Crystal; Functional; Remark; Result
MgO2H2(0001) deposited on Li2O(111); r2SCAN+rVV10; -; "work of separation 0.799 J/m²; shortest distance across 1.65 Å; interface dipole -0.668 eV"
monolayer PtSe2 on Pt(111); r2SCAN+rVV10 with HSE06 band edges; this method failed a lab check: a barrier's change between two contacts, against spectra; "electron barrier 1.18 eV; hole barrier 0.563 eV"
Ag(111) deposited on Sr4P2O(001); r2SCAN+rVV10; -; "shortest distance across 2.57 Å; interface dipole 2.17 eV"
P-6m2 NbN(10-10) on Fm-3m TaN(100); r2SCAN+rVV10; -; "work of separation 2.65 J/m²; shortest distance across 1.91 Å; contact potential 2.48 eV"
MgCl2(0001) on top of KTbS2(0001), fit 2; r2SCAN+rVV10 with HSE06 band edges; 4f levels left out; "valence offset (film less substrate) -6.29 eV; conduction offset (film less substrate) -2.43 eV"
PtSSe on PtTe2; r2SCAN+rVV10 with HSE06 band edges; this method failed a lab check: barrier for holes; hole barrier from the lower sheet into the upper 1.40 eV
Cu(111) contact on MgGeAs2(001); r2SCAN+rVV10 with HSE06 band edges; this method failed a lab check: a barrier's change between two metals on one substrate; "electron barrier 1.11 eV; hole barrier 0.398 eV"
ThN(110) contact on BaAu2P4(001); r2SCAN+rVV10 with HSE06 band edges; this method failed a lab check: a barrier's change between two metals on one substrate; "electron barrier 0.567 eV; hole barrier 0.200 eV"
Pt(111) deposited on SrV2O6(100); r2SCAN+rVV10; -; "shortest distance across 1.99 Å; interface dipole -0.429 eV"
vertical Bi2Te3/TiNBr heterostructure of monolayers; r2SCAN+rVV10; unreliable, as it has next to no gap; "binding energy 11.5 meV/Å²; spacing 3.58 Å; interface dipole -0.0844 eV"
orthorhombic SrZrO3(010) on top of AlInP2(100) [zincblende (110)], fit 4; r2SCAN+rVV10 with HSE06 band edges; -; "valence offset (film less substrate) -3.18 eV; conduction offset (film less substrate) -0.0643 eV"
ZnSe(100) on top of Cu2HgGeS4(001); r2SCAN+rVV10 with HSE06 band edges; -; "valence offset (film less substrate) 0.360 eV; conduction offset (film less substrate) 1.62 eV"